Simulation summary

Calculations on an isolated pair of neutral Tc and Au atoms (lowest electronic state found) with scalar-relativistic r2SCAN yield an energy of the next electron configuration found above the lowest (0.4 Å apart) of 0.64 eV, an energy of the next electron configuration found above the lowest (0.45 Å apart) of 0.92 eV, an energy of the next electron configuration found above the lowest (0.5 Å apart) of 0.22 eV, an energy of the next electron configuration found above the lowest (0.6 Å apart) of 0.16 eV, an energy of the next electron configuration found above the lowest (0.7 Å apart) of 0.25 eV and an energy of the next electron configuration found above the lowest (0.8 Å apart) of 0.02 eV.
Calculations on the aqueous conversion of [YF(OH)(H2O)6]⁺ (dodecahedral, singlet) to [YF(OH)(H2O)5]⁺ (capped octahedral, singlet) (balanced by liquid water) with LC-ωPBE-D3(BJ)/SMD//B3LYP-D4 with no outer waters (remark: not checked against measurements) yield a standard Gibbs energy change at 25 °C of -6.4 kJ/mol.
Calculations on Hf on the Al site in cubic aluminium arsenide (charge +1, no free-carrier scattering, 1e20 defects/cm³) with r2SCAN + T-matrix and Boltzmann transport (remark: this method missed its lab check on dopants that give free carriers; the defect's scattering is probably a little low) yield a lattice thermal conductivity at 300 K (with only the defect's force-constant change) of 45.0 W/(m K).
With r2SCAN+rVV10, we obtain for a freestanding (11-20)-oriented film of wurtzite ZnO (P63mc, 8 cation layers thick) (bare) (remark: the same calculation in HSE06 missed its lab check; the k-mesh can miss a band edge) an ionisation energy (from the bulk band edge, mean of both faces) of 6.28 eV.
With RPBE//r2SCAN+rVV10, we obtain for the reaction Al(acac)3* + 3 H* (on O) → Al vacancy holding 3 H + Al(acac)3(g) at a top Al atom (originally bonded to 3 O) on bare alpha-Al2O3(0001) (1.37 nm² cell) (remark: not checked against measurements; a state may be metastable; crowded by its periodic images) a desorption energy of the etch product of 0.74 eV.
With LAK on r2SCAN geometries, we obtain for an O atom (bonded to 2 In, 1 Ga and 1 Zn; 3.59 Å from the defect) at an O vacancy holding one H (charge -1; as H on metal; the missing O was bonded to 2 In, 1 Ga and 1 Zn; nearest metals In at 1.8 Å, In at 1.9 Å, In at 2.7 Å, In at 3.3 Å and Ga at 3.6 Å) in a-InGaZnO (In:Ga:Zn = 5:1:3) (remark: such values missed their lab check; a learned potential made the glass; it may ionize in a larger cell; metals trap two of the electrons, and in HSE06 such forms are almost never as stable as charge +1) a quadrupole coupling C_Q of ¹⁷O of 2.30 MHz.
With CCSD(T) with measured sublimation enthalpies, we obtain for the reaction Ru(CO)5(g) + 5/2 O2(g) → Ru(s) + 5 CO2(g) a reaction enthalpy at 298 K of -12.69 eV.
With LAK on r2SCAN geometries, we obtain for an O atom (bonded to 2 In and 2 Zn; 2.86 Å from the defect) at an O vacancy holding one H (charge -1; as H on metal; the missing O was bonded to 1 In, 1 Ga and 1 Zn; nearest metals In at 1.7 Å, In at 2.0 Å, In at 2.3 Å, Zn at 2.3 Å and Zn at 3.7 Å) in amorphous In-Ga-Zn oxide (In:Ga:Zn = 5:1:6) (remark: such values missed their lab check; a learned potential made the glass; the structure isn't a minimum in HSE06; metals trap two of the electrons, and in HSE06 such forms are almost never as stable as charge +1) a quadrupole coupling C_Q of ¹⁷O of 4.23 MHz.
With RPBE//r2SCAN+rVV10, we obtain for the removal of one surface atom as SiBr4(g) on mixed H/Br-terminated Si(111), made from the one-H-per-top-Si-atom surface by replacing 7.8 H per nm² with Br (1.15 nm² cell) (remark: not checked against measurements; an upper bound; its electronic state is in doubt) a removal energy (at the easiest site found, with any ligands taken from the surface) of 4.22 eV.
With RPBE, we obtain for Cl solute at a Σ7 (111) twist boundary in fcc Cu (one solute atom per 1.16 nm²) (remark: only its sign in r2SCAN was checked against measurements) a Rice-Wang change in the work of separation per solute atom (negative if embrittling) (solute left where the cleavage finds it) of -2.40 eV.
With RPBE-D3//r2SCAN+rVV10, we obtain for TiCl4 on chlorinated monoclinic HfO2(-111) with 2.3 singly coordinated (terminal) and 6.9 bridging Cl per nm² (coverage 0.76 per nm², intact) (remark: not checked against measurements) an adsorption energy (negative if bound) of -0.39 eV.
With LAK on r2SCAN geometries, we obtain for a Zn atom (with a share of the trapped electrons; neighbours O at 1.98, 2.00 and 2.00 Å; nearest metal Ga at 2.33 Å; 4.2 Å from the defect) at interstitial H (charge -1; as a hydroxyl; nearest metals Zn at 2.3 Å, Ga at 2.3 Å, Ga at 2.5 Å, Ga at 3.2 Å and Zn at 3.3 Å) in amorphous GaZnO_x (Ga/Zn = 1/1) (remark: such values missed their lab check; a learned potential made the glass; it may ionize in a larger cell; metals trap two of the electrons, and in HSE06 such forms are almost never as stable as charge +1; includes a lasting rearrangement of the glass) a quadrupole coupling C_Q of ⁶⁷Zn of -14.1 MHz and a field-gradient asymmetry η of 0.74.
Calculations on a Pca2_1 Hf0.5Zr0.5O2 (111) slab in vacuum (5 cation layers) (polar axis c, Hf and Zr in alternate planes, with 2 × (F⁻ added on the positive face and O replaced by F on the negative face) per 45 Å² cell) with r2SCAN+rVV10 (remark: not checked against measurements; it may have no barrier to the lower form; only metastable) yield a mean bond length of F bound to 2 cations (at the polarization's positive face) of 2.16 Å, a mean Bader charge of F bound to 2 cations (at the polarization's positive face) of -0.78 e, a mean bond length of O bound to 3 cations (at the polarization's positive face) of 2.16 Å, a mean Bader charge of O bound to 3 cations (at the polarization's positive face) of -1.33 e, a mean bond length of O bound to 4 cations (at the polarization's positive face) of 2.18 Å and a mean Bader charge of O bound to 4 cations (at the polarization's positive face) of -1.33 e.
Calculations on a substitutional Ca impurity in diamond (carbon) (charge -2, no free-carrier scattering, 1e20 defects/cm³) with r2SCAN + T-matrix and Boltzmann transport (remark: this method missed its lab check on dopants that give free carriers) yield a mean phonon-defect scattering rate from the mass change alone (4 THz) of 0.27 ns⁻¹, a mean phonon-defect scattering rate from the mass change alone (6 THz) of 1.7 ns⁻¹, a mean phonon-defect scattering rate from the mass change alone (8 THz) of 8.1 ns⁻¹, a mean phonon-defect scattering rate from the mass change alone (12 THz) of 160 ns⁻¹, a mean phonon-defect scattering rate from the mass change alone (16 THz) of 130 ns⁻¹ and a mean phonon-defect scattering rate from the mass change alone (24 THz) of 70 ns⁻¹.
With PBEsol ΔSCF on r2SCAN+rVV10 geometries, we obtain for a surface Al atom (bonded to 2 Al, and to O and Mo of the adsorbate; 2.2 Å above the adsorbate-free surface's top heavy atom) beside the adsorbed product of the step MoO2Cl* → MoO2* + Cl* (earlier: MoO2Cl2 dissociates at its bond to Cl) on Al(111) (clean surface) (coverage 0.91 per nm²) (remark: its lab check passed, but had no case like this; the product may have lower forms) a core-level Al 2p3/2 binding energy (from the Fermi level, calibrated to one measured line) of 72.82 eV and a core-level Al 2p3/2 binding-energy shift (relative to the substrate's own line) of 0.18 eV.
Calculations on a free-standing 0.61 nm diameter [110] nanowire of Co (space group Fm-3m) (7 atoms per repeat) with PBEsol (remark: not checked against measurements) yield an excess energy over the bulk crystal (0 K) of 1.290 eV/atom and an excess energy per nominal surface area (0 K) of 3.06 J/m².